Calculated properties

r2SCAN+rVV10//rev-vdW-DF2 predicts that the formation of 2 O* from O2* on the Si-terminated (112) facet of tetragonal MoSi2 initially covered by 12.1 O adatoms per nm² (1.24 nm² cell) (remark: not checked against measurements; the surface itself rearranges; it may split as it lands; the layer rearranges into a higher form than its reference, and a lower one may exist; the layer has a lower arrangement that the search missed; may include a further rebuilding of the surface) has a ΔrE for separately adsorbed species of -3.91 eV.

r2SCAN+rVV10//rev-vdW-DF2 predicts that the surface step CHCHCHCHCHCHCHCH* + O* → CHCHCHCHCHCHCCH* + OH* on the (111) face of copper (remark: not checked against measurements) has a ΔrE for separately adsorbed species of -0.02 eV.

rev-vdW-DF2 predicts that the reaction CH2CH2OH* + O* → CHCH2OH* + OH* on Ru(0001) (remark: not checked against measurements) has a ΔrE for separately adsorbed species of 0.46 eV.

r2SCAN+rVV10//rev-vdW-DF2 predicts that CCO* → C2* + O* on Co(0001) (remark: not checked against measurements) has a ΔrE for separately adsorbed species of -0.10 eV.